DFT results

octafluorocyclobutane adsorbed on bare wurtzite ZnO(10-10), molecularly adsorbed at 0.75 per nm²
functional: r²SCAN+rVV10
distortion energy of the surface on adsorption: 0.01 eV
deformation energy of the adsorbate: 0.02 eV
adsorbate-surface interaction energy E_int at the adsorbed geometry: -0.62 eV
nonlocal correlation contribution to the adsorption energy (dispersion): -0.33 eV

zirconium disilicide (ZrSi₂) (Cmcm), Mn solute, chemical-potential range limited by precipitation of the pure elements or by vacancies forming spontaneously, without other compounds as competing phases
functional: PBEsol on r²SCAN geometries
remark: the same calculation in r2SCAN missed its lab check
activation energy for Zr-vacancy-mediated diffusion at equilibrium under Zr-rich conditions, referenced to the most stable site: 11.01 eV
Si-rich equilibrium activation enthalpy of diffusion via V_Zr, with its most stable site as the zero of energy: 6.45 eV